CdBe3Se4 (cadmium beryllium selenide) [I-42m, No. 121], As_Se defect by the study of a defect (r2SCAN+rVV10, along one configuration coordinate) => defect's Huang-Rhys factor 8.9, room-temperature width of the acceptor's emission band 0.36 eV